[B2GP-PLYP-D3(BJ)//ωB97X-D3(BJ)] Fe(CO)3⁻ formation by electron attachment to gas-phase FeCl(CO)3 with loss of a neutral chlorine atom (remark: not checked against measurements; a ground state's spin is unsure; spin-contaminated): thermochemical threshold energy at 0 K = 2.07 eV
[r²SCAN with HSE06 band edges] 3C-carborundum, Er substituting for C (remark: an unsure finite-size correction; this method missed its lab check; 4f levels left out): transition level above valence band (+4/+3) = 0.36 eV, transition level below conduction band (+4/+3) = 1.86 eV, transition level above valence band (+3/+2) = 1.09 eV, transition level below conduction band (+3/+2) = 1.14 eV
[HISS] nitrogen substituting for oxygen in amorphous indium gallium zinc oxide (In:Ga:Zn = 1:4:1), EF = EC, relative to ½N2 and ½O2, O site bonded in the pristine host to Ga at 1.82, 2.03 and 2.18 Å and In at 2.34 Å (remark: a learned potential made the glass; not checked against measurements, and a related check on crystals missed; a single hole may be bound too weakly; one site in one model): formation energy (charge 0) = 4.91 eV
[ωB97M-V//r²SCAN+rVV10] Pt(MeCp)Me3 adsorbed on β-Si3N4(0001) with 6.0 F and 6.0 NH per nm², molecularly adsorbed at 0.67 per nm² (remark: not checked against measurements): adsorption energy (negative if bound) = -0.66 eV
[r²SCAN on r²SCAN+rVV10 geometries] amorphous Al2O3 bearing 7.2 fluorine atoms per square nanometer, C atom (bonded to H and 2 O) of intact adsorbed HCOOH, at a coverage of 0.90/nm² (remark: one small patch, and a learned potential made the glass; the surface is metastable, as it has a lower form; less sure, as electrons probably drifted into a level that the hole pulls down): Bader charge of C (with the core hole, counting its charge) = 0.59 e, adsorbate's gain of Bader electrons with the core hole (which overstates the charge transfer) = 0.40
[ωB97M-V with measured sublimation enthalpies] the reaction MoOCl4(g) + 2 SiH(CH3)3(g) → Mo(s) + 2 SiCl2(g) + CO(g) + 5/2 H2(g) + 5 CH3(g) (remark: this method missed its lab check): reaction enthalpy at 298 K = 11.34 eV
[r2SCAN] amorphous InZnO_x (In/Zn = 1/3), In atom (bonded to 6 O at 2.13 to 2.38 Å), non-defective cell, melt-quench realization 2 (remark: such values missed their lab check, which had only other elements; a learned potential made the glass): quadrupole coupling C_Q of ¹¹⁵In = 121 MHz, field-gradient asymmetry η = 0.51
[RPBE + defect scattering theory] Al3Zr in I4/mmm, No. 139, vacancy on the Zr sublattice (V(Zr)), ZrAl3 prototype, tI16 (remark: not checked against measurements): residual resistivity in the dilute limit (averaged over directions) = 44.5 μΩ cm per at.%
[ωB97M-V//ωB97X-D3(BJ)] dissociation of Al(O)H into AlH and O in the gas phase (remark: not checked against measurements): bond dissociation energy at 0 K = 5.09 eV
[harmonic transition-state theory on rev-vdW-DF2] the reaction acac* + HI* → Hacac* + I* on Ru(0001), Hacac: acetylacetone (enol), acac: acetylacetonate (remark: this method missed its lab check on barriers): log10 of the backward rate constant in s⁻¹ (300 °C, per site at unit coverages) = -1.4
[ωB97M-V//ωB97X-D3(BJ)] gas-phase reaction e + GaCl2(OH) → OH⁺ + GaCl2 + 2e (remark: not checked against measurements): thermochemical threshold energy at 0 K = 17.16 eV
[LAK on r²SCAN geometries] a-InGaZnO4 (low density, 5.24 g/cc), O atom (bonded to 1 In, 1 Ga and 1 Zn; 3.68 Å from the defect) at an O vacancy holding two H (charge +2; as one H on metal and a hydroxyl; the missing O was bonded to 2 Ga and 1 Zn; nearest metals Ga at 1.9 Å, Ga at 1.9 Å, Zn at 2.6 Å, In at 3.6 Å and Ga at 3.8 Å) (remark: such values missed their lab check; a learned potential made the glass): quadrupole coupling C_Q of ¹⁷O = 6.05 MHz